{"formula": "a-Te-Sb (49 at.% Sb, balance Te)", "xc": "r²SCAN+rVV10", "remark": "a learned potential made the glass; its conductivities tend to be high", "glass-limit thermal conductivity at 300 K from Cahill's formula [W/(m·K)]": 0.24, "high-temperature limit of the Cahill-Pohl minimum thermal conductivity [W/(m·K)]": 0.24, "longitudinal elastic wave speed [km s⁻¹]": 2.27, "S-wave velocity [km s⁻¹]": 1.21}
{"formula": "a-S-Se-Ge (19 at.% Se and 14 at.% Ge, balance S)", "xc": "r²SCAN+rVV10", "remark": "a learned potential made the glass; its conductivities tend to be high", "glass-limit thermal conductivity at 300 K from Cahill's formula [W/(m·K)]": 0.28, "high-temperature limit of the Cahill-Pohl minimum thermal conductivity [W/(m·K)]": 0.28, "longitudinal elastic wave speed [km s⁻¹]": 2.27, "S-wave velocity [km s⁻¹]": 1.22}
{"formula": "amorphous Si93Zr7 oxynitride with 76% N", "xc": "r²SCAN+rVV10", "remark": "a learned potential made the glass", "glass-limit thermal conductivity at 300 K from Cahill's formula [W/(m·K)]": 1.5, "high-temperature limit of the Cahill-Pohl minimum thermal conductivity [W/(m·K)]": 2.1, "longitudinal elastic wave speed [km s⁻¹]": 8.80, "S-wave velocity [km s⁻¹]": 5.10}
{"formula": "amorphous P15Ge5Te45Se35", "xc": "r²SCAN+rVV10", "remark": "a learned potential made the glass; its conductivities tend to be high", "glass-limit thermal conductivity at 300 K from Cahill's formula [W/(m·K)]": 0.25, "high-temperature limit of the Cahill-Pohl minimum thermal conductivity [W/(m·K)]": 0.25, "longitudinal elastic wave speed [km s⁻¹]": 2.23, "S-wave velocity [km s⁻¹]": 1.19}
{"formula": "a-Se-Ge-Si-In (31 at.% Ge, 13 at.% Si and 12 at.% In, balance Se)", "xc": "r²SCAN+rVV10", "remark": "a learned potential made the glass; its conductivities tend to be high", "glass-limit thermal conductivity at 300 K from Cahill's formula [W/(m·K)]": 0.40, "high-temperature limit of the Cahill-Pohl minimum thermal conductivity [W/(m·K)]": 0.41, "longitudinal elastic wave speed [km s⁻¹]": 3.12, "S-wave velocity [km s⁻¹]": 1.72}
{"formula": "amorphous zirconium hafnium barium oxide (Zr0.54Hf0.38Ba0.08O1.92)", "xc": "r²SCAN+rVV10", "remark": "a learned potential made the glass", "glass-limit thermal conductivity at 300 K from Cahill's formula [W/(m·K)]": 0.94, "high-temperature limit of the Cahill-Pohl minimum thermal conductivity [W/(m·K)]": 1.0, "longitudinal elastic wave speed [km s⁻¹]": 5.10, "S-wave velocity [km s⁻¹]": 2.66}
{"formula": "a-Te-As-Ge (31 at.% As and 22 at.% Ge, balance Te)", "xc": "r²SCAN+rVV10", "remark": "a learned potential made the glass; its conductivities tend to be high", "glass-limit thermal conductivity at 300 K from Cahill's formula [W/(m·K)]": 0.28, "high-temperature limit of the Cahill-Pohl minimum thermal conductivity [W/(m·K)]": 0.28, "longitudinal elastic wave speed [km s⁻¹]": 2.41, "S-wave velocity [km s⁻¹]": 1.31}
{"formula": "a-SiB7.273N0.818 (1.850 g/cm3)", "xc": "r²SCAN+rVV10", "remark": "a learned potential made the glass", "glass-limit thermal conductivity at 300 K from Cahill's formula [W/(m·K)]": 1.6, "high-temperature limit of the Cahill-Pohl minimum thermal conductivity [W/(m·K)]": 2.3, "longitudinal elastic wave speed [km s⁻¹]": 9.58, "S-wave velocity [km s⁻¹]": 5.88}